boron carbide (B$_4$C) [Cm], tin on the carbon site (Sn$_{C}$), on the 2a site with 6 B neighbours at a mean 1.74 Å
functional: DFT (r2SCAN)
distance from the Sn atom to its nearest neighbour, B (charge 0): 1.92 Å
displacement of the Sn atom from the lattice site (charge 0): 0.33 Å
distance from the Sn atom to its nearest neighbour, B (charge -2): 1.97 Å
displacement of the Sn atom from the lattice site (charge -2): 0.43 Å